| Crystal | Space group | Method | States at the Fermi level [per eV per atom] |
|---|---|---|---|
| Y<sub>8</sub>S<sub>7</sub> | Fm-3m, #225 | r2SCAN | 0.54 |